{"compound": "tetragonal SrHCl (101)/cubic GaP (110) interface", "method": "r2SCAN+rVV10 with HSE06 band edges", "valence band lineup (SrHCl measured from GaP) [eV]": -1.96, "conduction band lineup (SrHCl measured from GaP) [eV]": 0.87}
{"compound": "tetragonal SnO (001)/orthorhombic Sr2Nb2O7 (010) interface", "method": "r2SCAN+rVV10 with HSE06 band edges", "valence band lineup (SnO measured from Sr2Nb2O7) [eV]": 3.38, "conduction band lineup (SnO measured from Sr2Nb2O7) [eV]": -0.43}
{"compound": "cubic BP (100)/cubic In2O3 (100) interface", "method": "r2SCAN+rVV10 with HSE06 band edges", "valence band lineup (BP measured from In2O3) [eV]": 2.75, "conduction band lineup (BP measured from In2O3) [eV]": 2.10}
{"compound": "P-1 HfZrO4(101) [baddeleyite (-101)] on Pbam Pb3O4(100)", "method": "r2SCAN+rVV10 with HSE06 band edges", "valence band lineup (HfZrO4 measured from Pb3O4) [eV]": -0.99, "conduction band lineup (HfZrO4 measured from Pb3O4) [eV]": 2.64}
{"compound": "I-42d AgAlS2(110) on I-42d ZnGeP2(110), fit 2", "method": "r2SCAN+rVV10 with HSE06 band edges", "remark": "this method missed its lab check", "valence band lineup (AgAlS2 measured from ZnGeP2) [eV]": -1.17, "conduction band lineup (AgAlS2 measured from ZnGeP2) [eV]": 0.15}
{"compound": "rhombohedral Al2O3 (01-12)/rhombohedral RhF3 (01-12) interface", "method": "r2SCAN+rVV10 with HSE06 band edges", "valence band lineup (Al2O3 measured from RhF3) [eV]": -0.72, "conduction band lineup (Al2O3 measured from RhF3) [eV]": 4.28}
{"compound": "P-4m2 InGaSb2(100) [zincblende (110)] on F-43m CdSe(110)", "method": "HSE06", "remark": "not checked against measurements", "valence band lineup (InGaSb2 measured from CdSe) [eV]": 1.55, "conduction band lineup (InGaSb2 measured from CdSe) [eV]": 0.28}
{"compound": "cubic AlP (110)/cubic CdTe (110) interface", "method": "r2SCAN+rVV10 with HSE06 band edges", "valence band lineup (AlP measured from CdTe) [eV]": -0.10, "conduction band lineup (AlP measured from CdTe) [eV]": 0.87}
{"compound": "chalcopyrite MgGeAs2 (100)/chalcopyrite MgGeP2 (100) interface, coincidence cell 3", "method": "r2SCAN+rVV10", "remark": "not checked against measurements", "valence band lineup (MgGeAs2 measured from MgGeP2) [eV]": 0.43, "conduction band lineup (MgGeAs2 measured from MgGeP2) [eV]": -0.04}
{"compound": "orthorhombic Ta3N5 (001)/rhombohedral MgAl2Se4 (0001) interface", "method": "r2SCAN+rVV10 with HSE06 band edges", "valence band lineup (Ta3N5 measured from MgAl2Se4) [eV]": 0.78, "conduction band lineup (Ta3N5 measured from MgAl2Se4) [eV]": 1.06}
{"compound": "cubic C (110)/cubic TiPtGe (110) interface", "method": "r2SCAN+rVV10 with HSE06 band edges", "valence band lineup (C measured from TiPtGe) [eV]": -0.01, "conduction band lineup (C measured from TiPtGe) [eV]": 3.79}
{"compound": "cubic InP (110)/cubic CdSe (110) interface", "method": "r2SCAN+rVV10", "valence band lineup (InP measured from CdSe) [eV]": 0.33}
{"compound": "tetragonal InGaP2 (112) [zincblende (110)]/orthorhombic Ca2SnO4 (010) interface", "method": "r2SCAN+rVV10 with HSE06 band edges", "valence band lineup (InGaP2 measured from Ca2SnO4) [eV]": 2.21, "conduction band lineup (InGaP2 measured from Ca2SnO4) [eV]": -0.48}
{"compound": "tetragonal InGaAs2 (100) [zincblende (110)]/tetragonal AlGaAs2 (112) [zincblende (110)] interface, coincidence cell 4", "method": "r2SCAN+rVV10", "remark": "not checked against measurements", "valence band lineup (InGaAs2 measured from AlGaAs2) [eV]": 0.37, "conduction band lineup (InGaAs2 measured from AlGaAs2) [eV]": -0.77}
{"compound": "rhombohedral Ag3AsSe3 (11-20)/orthorhombic MoO3 (100) interface", "method": "r2SCAN+rVV10 with HSE06 band edges", "valence band lineup (Ag3AsSe3 measured from MoO3) [eV]": 2.96, "conduction band lineup (Ag3AsSe3 measured from MoO3) [eV]": 1.10}
{"compound": "cubic CuBr (100)/tetragonal InGaP2 (001) [zincblende (100)] interface, coincidence cell 4", "method": "r2SCAN+rVV10", "remark": "not checked against measurements", "valence band lineup (CuBr measured from InGaP2) [eV]": 0.99, "conduction band lineup (CuBr measured from InGaP2) [eV]": 0.47}